Simulation summary

formula; case; functional; remark; reactant complex energy with respect to the isolated molecule and the empty glass [eV]
glassy Si2N2O; reaction Si-O + H2 → Si-H + H-O of one molecule with one Si-O bond, single typical site: bond length 1.6 Å, Si under attack with 3 O and 1 N neighbors, departing O with 2 Si neighbors and a bond angle of 145°; rev-vdW-DF2 on r²SCAN+rVV10 geometries; "not checked against measurements; a learned potential made the glass"; -0.05
glassy MgSiO3; reaction Si-O + H2O → Si-OH + H-O of one molecule with one Si-O bond, one site chosen for a low-lying TS, bond length 1.55 Å, attacked Si neighbors: 4 O, leaving O neighbors: 1 Si + 1 Mg, Si–O–Mg angle: 151°; r²SCAN+rVV10; "not checked against measurements; a learned potential made the glass; other bonds change too; the search is unsure in glasses with a metal"; -0.60
hydrogenated amorphous silicon carbonitride (SiCN:H) with 39% H (modelled as Si36N22C28H54); reaction Si-H + HBr → Si-Br + H2 of one molecule with one Si-H bond, at one 1.5 Å bond picked as typical, with the attacked Si bonded to 1 H, 1 N and 2 C, and the leaving H to 1 Si; r²SCAN+rVV10; "not checked against measurements; the glass is a bond-switching model"; -0.50
hydrogenated amorphous silicon nitride (SiN:H) with 20% H (modelled as Si44N62H26); reaction Si-H + HF → Si-F + H2 of one molecule with one Si-H bond, at one 1.47 Å bond picked as typical, with the attacked Si bonded to H at 1.47, N at 1.74, N at 1.75 and N at 1.77 Å, and the leaving H to 1 Si; rev-vdW-DF2 on r²SCAN+rVV10 geometries; "not checked against measurements; the glass is a bond-switching model"; -0.71
glassy ZrO2; reaction Zr-O + H2O → Zr-OH + H-O of one molecule with one Zr-O bond, one typical bond, r = 2.02 Å, θ(Zr–O–Zr) = 107°/145° to it, nearest neighbors of attacked Zr: 7 O, of leaving O: 3 Zr; r²SCAN on r²SCAN+rVV10 geometries; "not checked against measurements; a learned potential made the glass; other bonds change too; the search is unsure in glasses with a metal"; 0.78
borophosphosilicate glass (BPSG) with 3 B and 2 P atoms per 14 Si atoms (Si28B6P4O75 cell); reaction B-O + NH3 → B-NH2 + H-O of one molecule with one B-O bond, one 1.36 Å bond screened for low product energy, nearest neighbours 3 O for the attacked B and 1 B plus 1 Si for the leaving O, whose bond angle is 149°; r²SCAN+rVV10; "not checked against measurements; the glass is a bond-switching model"; -0.95
hydrogenated amorphous SiC with 42 atomic percent hydrogen (simulated as Si40C44H60); reaction Si-H + HCl → Si-Cl + H2 of one molecule with one Si-H bond, one representative scissile bond of 1.51 Å, first coordination shells: 1 H and 3 C around the attacked Si, 1 Si around the leaving H; rev-vdW-DF2 on r²SCAN+rVV10 geometries; "not checked against measurements; the glass is a bond-switching model"; 0.13
borosilicate glass with an atomic ratio B:Si = 4:15 (modeled as Si30B8O72); reaction Si-O + HF → Si-F + H-O of one molecule with one Si-O bond, one representative site, d(Si–O) = 1.61 Å, ∠Si–O–Si = 148°, attacked Si bound to 4 O, leaving O to 2 Si; PBE0-D3(BJ) on r²SCAN+rVV10 geometries; "not checked against measurements; the glass is a bond-switching model"; -0.38
amorphous Si52N56H16 (a model of Si-rich SiN:H at 13 at.% H concentration); reaction Si-H + HF → Si-F + H2 of one molecule with one Si-H bond, at one 1.48 Å bond picked as typical, with the attacked Si bonded to 1 H, 2 N and 1 Si, and the leaving H to 1 Si; r²SCAN on r²SCAN+rVV10 geometries; "not checked against measurements; the glass is a bond-switching model"; -0.62
glassy TiSi2O6; reaction Ti-O + H2O → Ti-OH + H-O of one molecule with one Ti-O bond, at a representative 1.8 Å Ti–O bond, with the attacked Ti coordinated by 5 O, and the leaving O by 1 Si and 1 Ti at 123° to that bond; PBE0-D3(BJ) on r²SCAN+rVV10 geometries; "not checked against measurements; a learned potential made the glass; other bonds change too; the search is unsure in glasses with a metal"; -0.63
amorphous SiOCN with 11 at.% H (Si40O40N18C10H14 model); reaction Si-C + NH3 → Si-NH2 + H-C of one molecule with one Si-C bond, at a single typical bond 1.88 Å long, where the attacked Si has 2 Si–O, 1 Si–N and 1 Si–C bonds and the leaving C has 2 C–H and 2 C–Si bonds, the reacting one at 106°, 106° and 129° to the others; r²SCAN on r²SCAN+rVV10 geometries; "not checked against measurements; the glass is a bond-switching model"; 0.22
amorphous silicon oxyfluoride (SiOF) whose F atomic fraction is 7% (represented by Si36F8O68); reaction Si-O + HCl → Si-Cl + H-O of one molecule with one Si-O bond, at one 1.62 Å bond picked for a low product, with the attacked Si bonded to 1 F and 3 O, and the leaving O to 2 Si at an angle of 135° to the bond; rev-vdW-DF2 on r²SCAN+rVV10 geometries; "not checked against measurements; the glass is a bond-switching model"; -0.36
glassy Ta2O5; reaction Ta-O + H2O → Ta-OH + H-O of one molecule with one Ta-O bond, one typical bond, r = 2.07 Å, θ(Ta–O–Ta) = 106°/106° to it, nearest neighbors of attacked Ta: 6 O, of leaving O: 3 Ta; r²SCAN+rVV10; "not checked against measurements; a learned potential made the glass; other bonds change too; the search is unsure in glasses with a metal"; 0.10
organosilicate glass (SiCOH) with two methyl groups to three Si (modelled as Si27C18O45H54); reaction Si-CH3 + NH3 → Si-NH2 + CH4 of one molecule with one Si-CH3 bond, at one 1.83 Å bond picked for a low transition state, with the attacked Si bonded to 3 O and 1 C, and the leaving C to 3 H and 1 Si at angles of 110°, 110° and 113° to the bond; r²SCAN+rVV10; "not checked against measurements; the glass is a bond-switching model"; 0.31
phosphorus-doped oxide (PSG) with 1 P per 8 Si (Si32P4O74 cell); reaction Si-O + H2O → Si-OH + H-O of one molecule with one Si-O bond, attack on the Si of an SiO4 unit at one 1.63 Å bond chosen for a low saddle point, leaving O shared by 2 Si with a bridging angle of 126°; r²SCAN on r²SCAN+rVV10 geometries; "not checked against measurements; the glass is a bond-switching model"; -0.23
amorphous SiBCN with 8% H (modelled as Si28B24N54C8H10); reaction B-N + H2 → B-H + H-N of one molecule with one B-N bond, at one 1.4 Å bond picked as typical, with the attacked B bonded to 2 N and 1 C, and the leaving N to 1 H, 1 B and 1 Si at angles of 120° and 123° to the bond; r²SCAN+rVV10; "not checked against measurements; the glass is a bond-switching model; this glass's gap and easiest reactions may be those of defects"; -0.14